rev-vdW-DF2 gives atomic O adsorbed on Al-terminated γ-TiAl(110) precovered with 13.9 N per nm² (simulation cell of 1.37 nm² in the surface plane) (remark: the surface itself rearranges; the layer rearranges into a lower form than its reference; an adsorbed state may be short-lived; the layer has a lower arrangement that the search missed; may include a further rebuilding of the surface) a minimum bond length from adsorbed-species oxygen to surface aluminum of 1.72 angstrom.
rev-vdW-DF2 gives atomic O adsorbed on Al/Co-terminated CoAl(110) precovered with 13.2 O per nm² (0.91 nm² cell) (remark: the surface itself rearranges; the layer rearranges into a higher form than its reference, and a lower one may exist; an adsorbed state may be short-lived; may include a further rebuilding of the surface) a minimum bond length from adsorbed-species oxygen to surface aluminum of 1.76 angstrom and a minimum bond length from adsorbed-species oxygen to surface cobalt of 1.98 angstrom.
rev-vdW-DF2 predicts that Ru(acac)2(CO)2 adsorbed on Al-terminated RuAl(100) precovered with 1.9 CH3CH(CH2)CH3 per nm² (1.61 nm² cell, acac: acetylacetonate) has a minimum bond length from adsorbed-species oxygen to surface aluminum of 1.81 angstrom, a minimum bond length from adsorbed-species carbon to surface aluminum of 2.12 angstrom, a maximum Ru–C bond distance in the adsorbate of 2.34 angstrom, a r_max(C–C), adsorbate-internal bonds of 1.52 angstrom, a maximum Ru–O bond distance in the adsorbate of 2.30 angstrom and a maximum C–O bond distance in the adsorbate of 1.46 angstrom.
rev-vdW-DF2 gives HCOOH on clean Al(111) (associative (non-dissociative) adsorption at 0.91 nm⁻²) a min. d(O–Al), adsorbate O to surface Al of 1.81 angstrom.
rev-vdW-DF2 predicts that CH3O adsorbed on Al-terminated NiAl(100) has a minimum bond length from adsorbed-species oxygen to surface aluminum of 1.91 angstrom, an intra-adsorbate C–H bond length of 1.10 angstrom and an intra-adsorbate C–O bond length of 1.44 angstrom.